Calculated properties

Crystal  System  Theory  Remark  Quadrupole coupling C_Q of ¹⁷O [MHz]  Field-gradient asymmetry η
low-density amorphous InGaZnO₄ (5.53 g/cm³)  O atom (bonded to 2 In and 1 Ga at 1.83 to 2.13 Å), defect-free, quenched sample 4  r²SCAN  such values missed their lab check; a learned potential made the glass  5.87  0.51